| Formula | Symmetry | Theory | Result |
|---|---|---|---|
| Sr3Au9Sn2 | Immm | r²SCAN | electron occupation of the 5d subshell per gold atom 9.8; gold 5d band centre (filled states only, Fermi level at zero) -4.41 eV; electron occupation of the 5s subshell per tin atom 1.7; tin 5s band centre (filled states only, Fermi level at zero) -7.23 eV; electron occupation of the 5p subshell per tin atom 3.0; tin 5p band centre (filled states only, Fermi level at zero) -3.40 eV |
| triclinic MgO₆H₁₂I₈ | P-1, #2 | r2SCAN+rVV10 | electron occupation of the 2p subshell per oxygen atom 5.1; band center ε_2p − E_VBM of occupied O states -5.50 eV; electron occupation of the 1s subshell per hydrogen atom 0.4; band center ε_1s − E_VBM of occupied H states -8.30 eV; electron occupation of the 5p subshell per iodine atom 5.1; band center ε_5p − E_VBM of occupied I states -1.61 eV |
| trigonal HfTiSbP | P-3m1, #164 | r²SCAN | electron occupation of the 5d subshell per hafnium atom 3.2; hafnium 5d band centre (filled states only, Fermi level at zero) -3.18 eV; electron occupation of the 3d subshell per titanium atom 3.0; titanium 3d band centre (filled states only, Fermi level at zero) -2.22 eV; electron occupation of the 5s subshell per antimony atom 1.5; antimony 5s band centre (filled states only, Fermi level at zero) -9.85 eV |
| Na3VO2(HIO6)·5H2O | P-1 | r2SCAN+rVV10 | electron occupation of the 3d subshell per vanadium atom 2.9; band center ε_3d − E_VBM of occupied V states -2.70 eV; electron occupation of the 1s subshell per hydrogen atom 0.4; band center ε_1s − E_VBM of occupied H states -6.26 eV; electron occupation of the 5p subshell per iodine atom 1.5; band center ε_5p − E_VBM of occupied I states -5.84 eV |